Computed values

InCr4NiSe8 [F-43m, cubic], under uniaxial strain of +1.5% in the [001] direction by MACE-MPA-0 (machine-learned potential) => strain-induced change in total energy 0.722 meV atom⁻¹, applied uniaxial stress (σ > 0 for tension) 0.731 GPa
Al8As3Sb5 [R3m, rhombohedral], R3m atomic arrangement with 12% mixed pairs by HSE06 => theoretical band gap E_g 1.17 eV
Au3Cu [Pmmn], -1.6% biaxial strain in the (001) plane by r²SCAN => theoretical band gap E_g 0.00 eV [experimental value: unstrained Au3Cu (ordered L1_2, Pm-3m): band gap = 0 eV (metallic, no gap)]
Ag3VS3Te [R3m, rhombohedral] by r²SCAN (remark: without LO-TO splitting) => highest optical phonon frequency at Γ 409 cm⁻¹
NpRh2Ge2 [I4/mmm, tetragonal], under biaxial strain of +1% in the (110) plane by PBEsol => magnetic moment 0.84 μB/atom
anti-CdI2-type Ti2O [P-3m1], +1% uniaxial strain along [0001], other dimensions held by r²SCAN => mean nearest-neighbor separation 2.154 Å, shortest center-to-vertex distance in the O coordination polyhedron 2.154 Å, distance from oxygen to the furthest atom in its first coordination sphere 2.154 Å
alpha-nickel molybdate, +2.4% (100) biaxial strain, out-of-plane dimension fixed by PBEsol => theoretical band gap E_g 0.92 eV [experimental value: unstrained NiMoO4 (C2/m): band gap = 2.2 eV]
CdAg5Zn2 [I4/mmm, tetragonal] by PBEsol => atomic volume 16.4 Å³ per atom
hexagonal strontium nickelate, +2.4% (11-20) biaxial strain, out-of-plane dimension fixed by DD-RSH-CAM => theoretical band gap E_g 4.11 eV
Lu2CuO4 [I4/mmm, tetragonal] by N12 (remark: doubtful: it includes the strain energy of another functional's geometry) => E_f -2.59 eV/atom
HgZn3S2Se2 [R3m, rhombohedral] by HSE06 => atomic volume 22.9 Å³ per atom
BiCuO2 [R-3m] by AM05+U => directionally averaged hole effective mass (harmonic mean) 1.471 m_e